Simulation summary

Calculations on Ti3Ga on H-terminated diamond(111) with r²SCAN with HSE06 band edges (remark: this method failed its lab check) yield an electron barrier of 4.57 eV and a hole barrier of 0.73 eV. With r²SCAN+rVV10 with HSE06 band edges, we obtain for monolayer MoSSe (S side down) on Hf(0001) (remark: this method failed a lab check: a barrier's change between two contacts, against spectra) an electron barrier of 0.801 eV and a hole barrier of 1.146 eV.